DFT results

At the PET-OMat-S (machine-learned potential) level, ScAlBN$_{3}$ (P3m1) (remark: without LO-TO splitting) shows a highest Γ-point phonon frequency of 1157 cm-1.
According to DFT (PBE), w-AlN has a calculated E$_{gap}$ of 4.1 eV. In experiments on AlN (P63mc), the band gap is 6.2 eV (wurtzite, 298 K).